Calculated properties

Task: estimate the HSE06 hybrid DFT result for an As dopant on an O site (AsO) in bixbyite diindium trioxide [Ia-3, cubic] (charge +2, spin 1/2, about C1 symmetry, nucleus: In with 5 O at 2.09 to 2.24 Å and 1 As at 2.76 Å, 2.76 Å from the atom with the most spin) (remark: this charge is never the stable one).
Answer: e²Qq/h of ¹¹⁵In 227 MHz, η 0.21, Voronoi spin population of the atom 0.042 electrons, p-projected spin magnetization within the atom's PAW sphere 0.010 electrons and d contribution to the site's PAW-sphere spin magnetisation 0.012 electrons

Task: estimate the r²SCAN+rVV10 result for one Cs atom on a free-standing octahedral (1T) HfSe2 monolayer missing one Se atom from the upper face and a nearest Se atom from the lower face (adsorbed state, 46-atom supercell of the sheet) (remark: the spin state depends on the k-mesh).
Answer: absolute HOMO level on the vacuum scale, atom side -3.93 eV and E_LUMO − E_vac (atom side) -3.81 eV

Task: estimate the HSE06 hybrid DFT result for interstitial Ta (Ta_i) in α-aluminum(III) oxide (charge -1, spin 1, about C1 symmetry, nucleus: O with 4 Al at 1.83 to 1.98 Å, 3.28 Å from the atom with the most spin) (remark: this charge is never the stable one; the ground state is unsure).
Answer: ¹⁷O A_iso -9.68 MHz, anisotropic ¹⁷O hyperfine coupling constant b (A∥ = a + 2b) -1.50 MHz, e²qQ/h for ¹⁷O 2.16 MHz, η 0.29, Voronoi spin population of the atom 0.025 electrons and s-projected spin magnetization within the atom's PAW sphere 0.002 electrons

Task: estimate the LAK on r²SCAN geometries result for an O atom (bonded to 2 Ga and 1 Zn at 1.82 to 2.06 Å) in amorphous oxide of Ga and Zn in the atomic ratio 1:1 (non-defective cell, melt-quench realization 4) (remark: such values missed their lab check; a learned potential made the glass).
Answer: ¹⁷O quadrupole coupling constant (C_Q) 5.65 MHz

Task: estimate the HSE06 hybrid DFT result for Ag on Mo's site in 3R-MoS2 [R3m] (remark: a charge may not be stable; a lower state may be missing).
Answer: minimum stable charge q_min -2 e

Q: What does r2SCAN meta-GGA give for an ordered substitutional alloy with Al occupying 1/8 of the Ti sites in titanium(III) nitride [Fm-3m, cubic] (neutral Ti7AlN8 cell of symmetry Fm-3m, in tension along [100], other stresses relaxed)?
A: The dilatation at 15% applied strain in tension is 10.1 %, the dilatation at 17.5% applied strain in tension is 11.8 % and the dilatation at 20% applied strain in tension is 13.6 %.

Q: What does r²SCAN on r²SCAN+rVV10 geometries give for a Cl atom (in Cl2HSi; bonded to Si; one of 2 alike) of reacted SiH2Cl2 (split into Cl2H2OSi (with OH from the slab, with no bond to the surface) and H (on Ge)) on (2×1)-reconstructed Ge(100) surface with one Ge–OH and one Ge–H per dimer, all Ge–OH on the same side of the row (0.78 nm⁻² coverage) (remark: other products may be lower)?
A: The Q_Bader of Cl (ground state) is -0.76 e, the Q_Bader of Cl (final state, incl. core-hole charge) is 0.03 e and the Bader electron gain ΔN of the adsorbate in response to core ionization (overestimates the transferred charge) is 0.10.

Task: estimate the RPBE//rev-vdW-DF2 result for the reaction Rh(EtCp)(cod)* + O* → Rh(cyclo[CCH2CH2CHCHCH2CH2CH])(EtCp)* + OH* on Rh(100) (cod: 1,5-cyclooctadiene) (remark: an adsorbed state has a lower form, perhaps behind a barrier).
Answer: activation energy relative to the separately adsorbed reactants 1.23 eV

Task: estimate the LAK on r²SCAN geometries result for an O atom (bonded to 1 Ga and 2 Zn; 2.35 Å from the defect) at an O vacancy holding two H (charge 0; as two H on metals; the missing O was bonded to 2 Ga and 2 Zn; nearest metals Zn at 1.7 Å, Ga at 2.0 Å, Ga at 2.2 Å, Zn at 2.4 Å and Zn at 3.5 Å) in amorphous oxide of Ga and Zn in the atomic ratio 2:1 (remark: such values missed their lab check; a learned potential made the glass).
Answer: ¹⁷O quadrupole coupling constant (C_Q) 5.58 MHz

Task: estimate the r2SCAN meta-GGA result for an In atom (bonded to 5 O; 3.75 Å from the defect) at an O vacancy (charge 0; the missing O was bonded to 2 In and 1 Zn; nearest metals Zn at 1.7 Å, In at 2.1 Å, In at 2.5 Å, Zn at 2.7 Å and In at 3.0 Å) in amorphous In-Zn oxide (In:Zn = 5:1) (remark: such values missed their lab check, which had only other elements; a learned potential made the glass; it may ionize in a larger cell).
Answer: ¹¹⁵In quadrupole coupling C_Q (eQV_zz/h) 231 MHz and quadrupole asymmetry parameter η 0.79

Q: What does HSE06 + one-dimensional multiphonon theory give for C on Si's site next to interstitial H in α-quartz SiO2 [P3221] (net spin 1 μB at charge 0 and 0 μB at charge -1, in a metastable form at charge 0) (remark: one charge is never the lowest (negative U); such values missed their lab check badly, and real capture can be far faster)?
A: The electron capture cross-section σn at 300 K via direct multiphonon emission, defect charge q = 0 before capture is 1.1e-14 cm², the electron capture cross-section σn at 150 K via direct multiphonon emission, defect charge q = 0 before capture is 1.5e-14 cm², the electron capture cross-section σn at 450 K via direct multiphonon emission, defect charge q = 0 before capture is 8.6e-15 cm², the nonradiative electron capture coefficient at 300 K, direct multiphonon emission, for a center initially in charge state 0 is 1.8e-07 cm³/s and the Eσ for electron capture near 300 K, initial charge state q = 0 is -0.01 eV.

Task: estimate the DD-PBE0 on HSE06 geometries result for an Os dopant on a Ti site (OsTi) in rutile (titanium(IV) oxide) (charge -1, spin 1/2, about C2h symmetry, nucleus: O with 2 Ti at 1.87 to 1.93 Å and 1 Os at 2.06 Å, 2.06 Å from the atom with the most spin, mean of 2 alike).
Answer: ¹⁷O A_iso -0.55 MHz, anisotropic ¹⁷O hyperfine coupling constant b (A∥ = a + 2b) 0.55 MHz, e²qQ/h for ¹⁷O -3.74 MHz and Voronoi spin population of the atom 0.003 electrons

Task: estimate the HSE06 on r²SCAN geometries result for potassium metatantalate [Pm-3m, cubic] (cubic perovskite, ideal tensile test along [111], cell free to relax under zero stress in the other components) (remark: past the first instability in r2SCAN; on a coarse k-mesh that may miss the band edges).
Answer: Eg at σ_max(r2SCAN) 0.21 eV

Task: estimate the DD-PBE0 on HSE06 geometries result for Pt on Si's site next to interstitial Li in diamond cubic Si [Fd-3m] (charge -1, spin 1, about Cs symmetry, nucleus: Si with 4 Si at 2.35 to 2.37 Å, 3.7 Å from the atom with the most spin, mean of 2 alike) (remark: the ground state is unsure; sensitive to the k-mesh).
Answer: Voronoi spin population of the atom 0.041 electrons

Task: estimate the rev-vdW-DF2 result for the reaction Ru(CH2CHCH2)2(cod)* → Ru(CH2CHCH2)(CH2CHCH)(cod)* + H* on Ru(0001) precovered with 1.9 CH2CHCH2 per nm² (1.59 nm² cell, cod: 1,5-cyclooctadiene) (remark: this method missed its lab check on clean surfaces' barriers; any barrier to entering the layer is left out).
Answer: transition-state energy referenced to the vapour-phase reactant -1.10 eV

Task: estimate the r²SCAN+rVV10 result for an N atom (bonded to H, C and Si) of intact adsorbed SiH2(NHtBu)2 on bare Cu(111) (coverage 0.67 per nm²).
Answer: interatomic distance between bonded N and H atoms 1.01 Å, interatomic distance between bonded N and C atoms 1.48 Å, interatomic distance between bonded N and Si atoms 1.71 Å and height above the topmost non-hydrogen atom of the adsorbate-free surface 3.2 Å

Q: What does LAK on r²SCAN geometries give for a Zn atom (with a share of the trapped electrons; neighbours O at 1.99, 2.06 and 2.17 Å; nearest metal Zn at 2.43 Å; 1.6 Å from the defect) at an O vacancy with one H 2.4 Å away (charge -1; as H on metal; the missing O was bonded to 1 In and 2 Zn; the metals nearest to the vacant site are Zn at 1.5 Å, Zn at 1.6 Å, In at 2.4 Å, Zn at 2.8 Å and Zn at 2.9 Å) in amorphous phase of In-Ga-Zn-O with 5:1:6 cation stoichiometry (remark: such values missed their lab check; a learned potential made the glass; it may ionize in a larger cell; metals trap two of the electrons, and in HSE06 such forms are almost never as stable as charge +1)?
A: The QCC C_Q for Zn-67 is -24.0 MHz and the quadrupole asymmetry parameter η is 0.57.

Q: What does r2SCAN meta-GGA give for RhAl [Pm-3m] (in tension along [111], other stresses relaxed) (remark: past the first instability in r2SCAN)?
A: The d(Rh–Al) of the most stretched bond at tensile strain ε = 17.5% is 3.029 Å, the d(Rh–Al) of the most stretched bond at tensile strain ε = 20% is 3.093 Å, the d(Rh–Al) of the most stretched bond at tensile strain ε = 22.5% is 3.158 Å, the d(Rh–Al) of the most stretched bond at tensile strain ε = 25% is 3.222 Å, the d(Rh–Al) of the most stretched bond at tensile strain ε = 27.5% is 3.287 Å and the d(Rh–Al) of the most stretched bond at tensile strain ε = 30% is 3.351 Å.

Q: What does HSE06-D3(BJ)//r²SCAN+rVV10 with a ωB97M-V cluster correction give for the etch step (*N)2(*NH)Si(CF3) + HF(g) → (*N)2SiF(CF3) + *NH2 (HF breaking the Si-N back bond (to *NH)) on (0001) surface of β-Si3N4 terminated by NH2 (6.0 nm⁻²) and NH (6.0 nm⁻²) (computational cell spanning 1.50 nm² in the surface plane) (remark: r2SCAN+rVV10 missed its lab check on barriers; a higher saddle may lie on the way; the path runs on past a lower adduct)?
A: The intrinsic activation barrier (referenced to the adsorbed reactants) is 2.11 eV.

Q: What does optB88-vdW//rev-vdW-DF2 give for SiH2I2* scission to SiH2I* + I* over Ni-terminated δ-phase Ni2Si (100) (lattice axes b < a < c) carrying 2.9 preadsorbed CH2CHCH2 per nm² (1.05 nm² of surface per periodic cell) (remark: the same calculation in rev-vdW-DF2 missed its lab check on clean surfaces' barriers; the layer rearranges into a higher form than its reference, and a lower one may exist; the barrier may be too high, as the path starts above the reactants' lowest state; the saddle has no imaginary mode on a rigid slab; the barrier may be too low, as DFT didn't follow the whole path)?
A: The reverse activation energy relative to the separately adsorbed products is 1.64 eV.

Q: What does rev-vdW-DF2 give for atomic V on single-layer graphene (isolated adatom) (remark: the same calculation in r2SCAN+rVV10 missed its lab check on barriers; a closer site of lower spin may have been missed)?
A: The activation energy for adatom hopping along the easiest direction is 0.227 eV.

Q: What does PBE0-D3(BJ)//ωB97X-D3(BJ) give for the gas-phase protolysis Pt(MeCp)(CH3)2F + HF → Pt(MeCp)(CH3)F2 + CH4 (remark: the same calculation in ωB97M-V missed its lab check on transition metals' reaction enthalpies)?
A: The ΔH_rxn at 298 K is 24.5 kJ mol⁻¹.

Q: What does HSE06 hybrid DFT give for interstitial Pt (Pt_i) in boron nitride [F-43m, cubic] (each chemical potential set to the energy per atom of the pure element) (remark: a lower state may be missing; a hybrid suits this metal reservoir poorly; not checked against measurements)?
A: The ΔEf(q = +2) with the Fermi energy at the VBM is 14.56 eV.

Q: What does binary-encounter-Bethe (BEB) theory on G0W0 levels//ωB97X-D3(BJ) give for gaseous TeMeCl (name: chloro(methyl)tellurium) (remark: this method missed its lab check)?
A: The peak electron-impact TICS is 12.3 Å².

Q: What does r2SCAN meta-GGA give for an O atom (neighbours Ga at 1.84 Å (which has 4 O), In at 2.03 Å (6 O), In at 2.08 Å (5 O); 2.5 Å from the defect) at interstitial H (charge -1; as H on metal; nearest metals In at 1.8 Å, In at 2.2 Å, In at 2.5 Å, Ga at 3.0 Å and Ga at 3.2 Å) in amorphous In-Ga oxide (In:Ga = 1:1) (remark: such values missed their lab check; a learned potential made the glass; usually not the lowest form at this charge)?
A: The ¹⁷O quadrupole coupling constant (C_Q) is 3.64 MHz and the quadrupole asymmetry parameter η is 0.57.

Q: What does r2SCAN meta-GGA give for one P atom captured by the Si monovacancy in cobalt disilicide [Fm-3m, cubic] (P coordinated by 4 Co and 6 Si) (remark: rough, from a coarse k-mesh)?
A: The defect relaxation volume is -1.3 Å³.

Q: What does HSE06 hybrid DFT give for interstitial H near the interface of Si3N4 on the polar faces of GaN (2.7 Å into the amorphous Si3N4 from interface 1, the Ga face, (0001), of GaN against Si3N4, bonded to 1 N at charge +2, bonded to 1 Si at charge -1) (remark: one site in one model; the defect moves or rebonds away from this site)?
A: The spin-only total magnetic moment of the supercell, charge state +2 is 1 Bohr magnetons, the distance from the H atom to its nearest bonded neighbor, N, in the +2 charge state is 1.018 Å, the Q(H) from IAO analysis, charge state +2 is 0.29 e and the highest Hirshfeld atomic spin density, on N, q = +2 is 0.51 Bohr magnetons.

Q: What does HSE06//r²SCAN+rVV10 give for the SrO-terminated, hydroxylated and reconstructed tetragonal SrTiO3(001) surface with two-Sr-bridging OH and lattice OH, after uptake of 3.3 HCl per nm² (simulation cell with a 1.21 nm² cross-section parallel to the surface) (remark: a rebuilt layer, which a real surface needn't reach)?
A: The shift of the vacuum level from the unmodified surface, relative to the potential deep in the slab is 1.48 eV.

Q: What does r2SCAN meta-GGA give for the C-As pair (CSi–AsSi) in 4H-carborundum (polytype 4H, defect charge +1, Si position with 4-fold C coordination at 1.88-1.89 Å)?
A: The net atomic charge from Bader analysis for one C atom 3.0 Å from the center of the defect is -1.98 e, the net atomic charge from Bader analysis for one C atom 3.3 Å from the center of the defect is -2.23 e, the net atomic charge from Bader analysis for one Si atom 3.4 Å from the center of the defect is 2.70 e, the avg. Bader charge (3 Si sites, 4.0 Å from defect center) is 2.71 e and the net atomic charge from Bader analysis for one Si atom 4.5 Å from the center of the defect is 2.71 e.

Task: estimate the binary-encounter-Bethe (BEB) theory on Hartree-Fock orbitals with an ωB97M-V threshold result for gaseous Zr(OMe)3(OSiMe3) (name: trimethoxo(trimethylsiloxo)zirconium) (remark: not checked against measurements).
Answer: total electron-impact ionization cross section Q_ion(10 eV) 0.0778 Å², total electron-impact ionization cross section Q_ion(12 eV) 0.686 Å², total electron-impact ionization cross section Q_ion(15 eV) 2.89 Å², total electron-impact ionization cross section Q_ion(20 eV) 9.06 Å², total electron-impact ionization cross section Q_ion(30 eV) 18.7 Å² and total electron-impact ionization cross section Q_ion(50 eV) 27.2 Å²

Q: What does PBEsol ΔSCF on r²SCAN+rVV10 geometries give for a surface Mo atom (bonded to H, 2 O and 10 Mo; 1.1 Å below the adsorbate-free surface's top heavy atom) beside reacted SiH2(NEt2)2 (split into C8H21N2Si (on O) and H (on Mo)) on Mo(110), with half a layer of O in threefold hollows (2×1) (coverage 0.55 per nm²) (remark: its lab check passed, but had no case like this; other products may be lower)?
A: The Mo 3d5/2 core-level binding energy relative to EF (calibrated against one experimental peak) is 228.12 eV and the molybdenum 3d5/2 core-electron binding energy shift (ΔCEBE) from the same level in the substrate is 0.23 eV.

Q: What does ωB97M-V/SMD//B3LYP-D4 with no outer waters give for the aqueous conversion of [Hg(SO4)2(H2O)4]²⁻ (octahedral, singlet, ligand bound by 2 sulfuryl O) to [Hg(SO4)2(H2O)2]²⁻ (seesaw, singlet, ligand bound by 2 sulfuryl O) (balanced by liquid water; ligand, in any protonation state: sulfate) (remark: not checked against measurements)?
A: The change in standard Gibbs free energy at 25 °C is -5.8 kJ mol⁻¹.